DFT results

crystal, space group, case, functional, remark, result, observed
Ce2 Cu1 O4, I4/mmm, -, r2SCAN, -, computed band gap 0.00 eV, -
LaNi3Cu2, P6/mmm, "neutral La interstitial, 36-atom cell, from the pure elements", WC, doubtful: it includes the strain energy of another functional's geometry, formation energy E_f 0.46 eV, -
Mg3MnO4, Cmmm, "Fe substituting for Mn, 1 in 8", HSE06, doubtful: it includes the strain energy of another functional's geometry, substitution energy E_sub 0.65 eV, -
Cl1 Hg1 Tl1(100) surface, P4/nmm, 10.9 Å thick film, PBEsol, -, E_vac − E_VBM 4.81 eV, -
Ca1 S5 Sn2, Pmmn, "isolated sheet, number of layers: 1", rVV10, -, E_vac − E_VBM 6.36 eV, -
Ag1 Ga1 Se2, P4̄m2, -, HSE06, -, computed largest E_g near the Fermi energy 0.924 eV; computed HOMO-LUMO gap 0.924 eV, Ag1 Ga1 Se2 (I-42d): band gap 1.83 eV
Al1 Ta2 W1(110) surface, P4/mmm, 9.4 Å thick film, vdW-DF3-opt2, -, vacuum work function 5.07 eV, -
Ti2MoGe2Si4, C222, "(001) surface, 19.6 Å film", HSE06, -, computed band gap 0.00 eV, -